{"compound": "Ag₅Au₃Sn₄O₁₂", "space_group": "P6̄2m, no. 189", "system": "wavelength: 633, thickness: 10", "method": "r2SCAN", "least plasma energy over polarisations [eV]": 0.86, "ratio of the second-greatest to the greatest of the three principal plasma energies": 1, "width of the clear window above the lowest plasmon [eV]": 1.58, "reflectance at 633 nm [%]": 20, "plasmonic quality −ε1/ε2 at 633 nm": 0.00, "lightness L*": 53}